Calculated properties

Q: What does ωB97M-V/SMD//B3LYP-D4 give for the aqueous cleavage of the Si-O bond of SiH2(SiH3)-OH (a cluster model of silicon) by HF2⁻ (3 additional explicit water molecules, 1 M etchant, associative mechanism) (remark: this method missed its lab check; the change with temperature is unreliable)?
A: The free energy of activation ΔG_act (80 °C, max. rise from reactants or any prior minimum) is 64.9 kJ mol⁻¹ and the common logarithm of the transition-state theory (TST) rate per bond per second in 1 molar etchant at 80 °C is 3.3.

Q: What does r²SCAN+rVV10 give for MeSO3H adsorbed on β-Si3N4(0001) with 6.0 NH2 and 6.0 NH per nm² (coverage 0.67 × 10¹⁴ cm⁻², molecular state) (remark: not checked against measurements; at best metastable, as a reacted form is lower in r2SCAN+rVV10)?
A: The adsorption energy E_ads (negative = exothermic) is -0.53 eV.